Simulation summary

KNa2Au3SbAs in No. 160; SOGGA; wavenumber of the lowest-lying optical phonon at the Brillouin zone centre (negative if imaginary): 44.43 cm⁻¹
CsNa2BiBr6 in No. 146; DFT-r2SCAN; wavenumber of the lowest-lying optical phonon at the Brillouin zone centre (negative if imaginary): 29.44 cm⁻¹; mean clamped-ion dielectric constant: 3.227; static refractive index n(0) averaged over directions: 1.796; refractive index difference n_e − n_o: -0.017
Rb2NaGaI4 in No. 10, in the K2NaGaI4 lattice; DFT-PBEsol; wavenumber of the lowest-lying optical phonon at the Brillouin zone centre (negative if imaginary): 23.35 cm⁻¹; mean clamped-ion dielectric constant: 4.005; static refractive index n(0) averaged over directions: 2.001
In3Ga5P8 in No. 156; PET-OMat-S (machine-learned potential); wavenumber of the lowest-lying optical phonon at the Brillouin zone centre (negative if imaginary): 31.69 cm⁻¹; average κ_L at room temperature: 28.31 W/m·K; 300 K lattice thermal conductivity (LTC) transverse to the c axis: 33.00 W/m·K; lattice thermal conductivity κ_L along c at room temperature: 18.95 W/m·K; direction-averaged lattice contribution to the thermal conductivity at room temperature with every element isotopically pure: 29.01 W/m·K